DFT results

GeSiO4 in I41md | LDA (remark: doubtful: it includes the strain energy of another functional's geometry) | formation energy -2.6 eV per atom
B3NP2 in Imm2 | MACE-MPA-0 (machine-learned potential) | formation energy -0.3 eV per atom
ZrMo2S6 in Cm, monoclinic, two-dimensional (2D) nanosheet, 1 layer | PBE+D3(BJ) | formation energy -1.0 eV per atom
LaNi2Ge2 in I4/mmm, tetragonal | GGA-PBE (remark: doubtful: it includes the strain energy of another functional's geometry) | formation energy -0.7 eV per atom